First-principles data

* MgAg2Ga5 in #55: r2SCAN nearest neighbours (Ag–Ga) 2.70 Å, nearest neighbours (Ga–Ga) 2.72 Å, nearest neighbours (Mg–Ga) 2.72 Å
* LaAg2O4 in I41/a: r2SCAN nearest neighbours (Ag–O) 2.07 Å, nearest neighbours (La–O) 2.53 Å